Calculated properties

compound	system	method	remark	solution energy (taking up rutile GeO2 and giving off monoclinic ZrO2) [eV per Ge]	change on doping in the vacuum-level step (face near the dopants minus far face) [eV]
a free-standing (100) film of 6 cation layers cut from polar orthorhombic (Pca21) ZrO2	polar axis c, 1×2 cell, bare, doped with 1 Ge for Zr per 51 Å² cell, dopants in the outermost cation layer	r2SCAN+rVV10	not checked against measurements	-0.402	-0.03